DFT results

subsurface Cl interstitial in Ta(110), 1.6 Cl atoms/nm², most stable site 2.15 to 4.3 Å deep; rev-vdW-DF2; vertical position of Cl above the clean surface's outermost atoms -3.34 Å; r(Cl–nearest Ta) 2.25 Å; AIM atomic charge q_Cl -1.21 e